Calculated properties

crystal; system; theory; remark; result
clean TiN(100) surface; "reaction [C8H17S]* + Ru(tmm)(CO)3 → [C8H17S]Ru(tmm)(CO)2* + CO (Ru(tmm)(CO)3 = tricarbonyl(trimethylenemethane)ruthenium) at a full inhibitor layer of 1-octanethiol (bound by OctSH → C8H17S* + ½ H2; 5.6 per nm²), 1.78 nm² supercell, gas pressure 10 Pa"; transition-state theory on r2SCAN+rVV10; "not checked against measurements; a structure isn't fully relaxed; from a constrained structure, not a true saddle; with estimated vibrations"; "lg(A/s⁻¹) for the forward reaction of the adsorbed reactant, T = 250 °C 11.3; log10 of the rate constant from the adsorbed state in s⁻¹ at 250 °C -101.8"
hydroxyl-covered (-111) face of monoclinic-phase HfO2 with 2.3 singly coordinated and 2.3 bridging OH species per nm²; "reaction Ru(tmm)(CO)3 → RuC7H6O3* (in which the surface's O-H bond parts; Ru(tmm)(CO)3 = tricarbonyl(trimethylenemethane)ruthenium) at a full inhibitor layer of (dimethylamino)trimethylsilane (bound by SiMe3(NMe2) + H* → SiC3H9* + C2H7N; 3.1 per nm²), 1.31 nm² supercell, gas pressure 10 Pa"; transition-state theory on optB88-vdW//r2SCAN+rVV10; "not checked against measurements; a higher saddle may lie on the way; other bonds change too; with estimated vibrations"; log10(k_rev/s⁻¹) at 250 °C 10.3
clean copper (111) surface; "reaction [C6H6N]* + Hf(OiPr)4 → OiPr* + [C6H6N]Hf(OiPr)3 (Hf(OiPr)4 = tetraisopropoxohafnium) at a full inhibitor layer of aniline (bound by aniline → C6H6N* + ½ H2; 5.4 per nm²), 1.48 nm² supercell, gas pressure 10 Pa"; transition-state theory on rev-vdW-DF2//r2SCAN+rVV10; "not checked against measurements; a surface atom is drawn up, over an unknown barrier; an inhibitor lifts off the surface, over an unknown barrier; an unconfirmed saddle; with estimated vibrations"; log10 of the rate constant from the adsorbed state in s⁻¹ at 250 °C -3.2
amorphous SiO2 with 4.1 OH/nm²; "reaction C2F3O2* + H2O → CF3COOH + OH* at a full inhibitor layer of CF3COOH (bound by CF3COOH + OH* → C2O2F3* + H2O; 3.4 per nm²), 1.45 nm² supercell, gas pressure 10 Pa"; transition-state theory on ωB97M-V//r2SCAN+rVV10; "r2SCAN+rVV10 missed its lab check on layers' densities and losses; an unconfirmed saddle; one patch of a glass that a learned potential made; the loss may only thin the layer; the slab has a lower form; with estimated vibrations"; "log10 of the site-normalized net reaction rate in s⁻¹ at 150 °C, with competing channels neglected -1.7; log10 of the site-normalized net reaction rate in s⁻¹ at 250 °C, with competing channels neglected -0.8; log10 of the site-normalized net reaction rate in s⁻¹ at 350 °C, with competing channels neglected -0.1; log10 of the site-normalized net reaction rate in s⁻¹ at 450 °C, with competing channels neglected 0.4"
clean ruthenium (0001) surface; "(cyclopentadienyl)tris(dimethylamido)hafnium adsorbed on a full inhibitor layer of (dimethylamino)dimethyl(octyl)silane (bound by SiMe2(nOct)(NMe2) → SiC12H28N* + ½ H2; 1.9 per nm²), less one molecule per cell,, lateral cell area: 1.57 nm²"; transition-state theory on rev-vdW-DF2//r2SCAN+rVV10; "not checked against measurements; a better pose may have been missed; the inhibitors move aside, over an unknown barrier; the reference layer relaxed to a lower form; with estimated vibrations"; "Ea(molecular desorption, 250 °C) in the Arrhenius rate law 1.12 eV; log10 of the molecular desorption rate constant in s⁻¹ at 150 °C 5.8; log10 of the molecular desorption rate constant in s⁻¹ at 250 °C 8.3; log10 of the molecular desorption rate constant in s⁻¹ at 350 °C 10.0"
bare Mo(110); "reaction Mo(CO)6 → Mo(CO)5* + CO* at a full inhibitor layer of N,N-dimethylaniline (bound by PhNMe2 → C8H10N* + ½ H2; 2.0 per nm²), 1.54 nm² cell, gas at 10 Pa"; transition-state theory on r2SCAN+rVV10; "not checked against measurements; from a constrained structure, not a true saddle; other bonds change too; with estimated vibrations"; log10(k_rev/s⁻¹) at 250 °C -7.2
bare cubic TaN(100), distorted; "HfCl4 adsorbed on a full inhibitor layer of bis(dimethylamino)dimethylsilane (bound by SiMe2(NMe2)2 → SiC4H12N* + C2H6N*; 1.3 per nm²), 1.54 nm² cell"; r2SCAN+rVV10; "not checked against measurements; its electronic state is in doubt; the ideal slab's distortion is peculiar to this cell"; energy of molecular adsorption, with negative values meaning bound -1.82 eV
GaN(0001) with 3/4 ML OH and 1/4 ML H2O on the top-layer Ga atoms; reaction Mo(CO)6 → Mo(CO)5* + CO, lateral cell area: 1.05 nm²; rev-vdW-DF2//r2SCAN+rVV10; "not checked against measurements; the polar slab has an unscreened field; the slab has a lower form"; "reaction energy to the adsorbed products, relative to the separated reactants 0.53 eV; reaction energy from the separated reactants to the separated products 0.70 eV; gaseous product desorption energy 0.17 eV"